First-principles data

Crystal  Space group  Theory  Result
Co3Cr4(PO4)6  P-1  r2SCAN+U  density 3.96 g/cm³; energy above competing phases -8 meV/atom
Lu2Mo4O15  P2_1/c  r2SCAN meta-GGA  density 5.00 g/cm³; energy above competing phases -2 meV/atom; cohesive energy 6.10 eV/atom
ZnAlSbTe  Pmn2_1  r2SCAN+rVV10  density 4.95 g/cm³; energy above competing phases 9 meV/atom; cohesive energy 3.04 eV/atom
Cd3Te2Se  Cc  r2SCAN+rVV10  density 5.74 g/cm³; energy above competing phases 7 meV/atom; cohesive energy 2.53 eV/atom
CoTa2O6  P4_2/mnm  r2SCAN meta-GGA  density 8.35 g/cm³; energy above competing phases -26 meV/atom; cohesive energy 6.88 eV/atom
BaBiBS4  C2/m  r2SCAN+rVV10  density 4.67 g/cm³; energy above competing phases 1 meV/atom; cohesive energy 4.46 eV/atom
TiAsH  P-6m2  r2SCAN+rVV10  density 5.92 g/cm³; energy above competing phases -83 meV/atom; cohesive energy 4.24 eV/atom; states at Fermi level 0.03 per eV per atom
Sc2Ti2O7  C2/m  r2SCAN+U  density 3.42 g/cm³; energy above competing phases 18 meV/atom
IrSb7Te16F48  P1  r2SCAN+rVV10  density 5.02 g/cm³; energy above competing phases 120 meV/atom; cohesive energy 3.46 eV/atom
Cd15ZnO16  Im-3m  HSE06 hybrid DFT  density 8.12 g/cm³; energy above competing phases 20 meV/atom
Y2Ni2Ga  Immm  r2SCAN meta-GGA  density 6.60 g/cm³; energy above competing phases -10 meV/atom; cohesive energy 4.63 eV/atom; states at Fermi level 0.57 per eV per atom
LiPd2Tl  I4/mmm  r2SCAN meta-GGA  density 10.89 g/cm³; energy above competing phases -38 meV/atom; cohesive energy 3.37 eV/atom; states at Fermi level 0.23 per eV per atom